Within transition-state theory on HSE06-D3(BJ)//r2SCAN+rVV10, the reaction N-H* + Si(nPr)(OMe)3 → N-Si(nPr)(OMe)2* + MeOH (Si(nPr)(OMe)3 = trimethoxy(propyl)silane) on NH<sub>2</sub>/NH-terminated amorphous Si<sub>3</sub>N<sub>4</sub> (4.3 NH<sub>2</sub>/nm², 4.3 NH/nm²) (1.16 nm² supercell, gas pressure 10 Pa) (remark: r2SCAN+rVV10 missed its lab check on sticking probabilities; its edge-sharing tetrahedra may be unusually reactive; one patch of a glass that a learned potential made; the slab has a lower form) is found to have a lg(r<sub>net</sub> / s⁻¹) per site, competing pathways excluded, T = 150 °C of -9.7, a lg(r<sub>net</sub> / s⁻¹) per site, competing pathways excluded, T = 250 °C of -8.7, a lg(r<sub>net</sub> / s⁻¹) per site, competing pathways excluded, T = 350 °C of -8.0 and a lg(r<sub>net</sub> / s⁻¹) per site, competing pathways excluded, T = 450 °C of -7.5.
Within transition-state theory on ωB97M-V//r2SCAN+rVV10, the reaction Mo(CO)6 → Mo(CO)5* + CO at a full inhibitor layer of methanesulfonic acid (bound by MeSO3H + OH* → CH3SO3* + H2O; 3.6 per nm²), less one molecule per cell, on amorphous Al2O3 with 7.2 OH per nm² (1.11 nm² cell, gas at 10 Pa) (remark: not checked against measurements; from a constrained structure, not a true saddle; one patch of a glass that a learned potential made; the slab has a lower form; with estimated vibrations) is found to have a lg(r<sub>net</sub> / s⁻¹) per site, competing pathways excluded, T = 150 °C of -11.6, a lg(r<sub>net</sub> / s⁻¹) per site, competing pathways excluded, T = 250 °C of -9.4 and a lg(r<sub>net</sub> / s⁻¹) per site, competing pathways excluded, T = 350 °C of -7.8.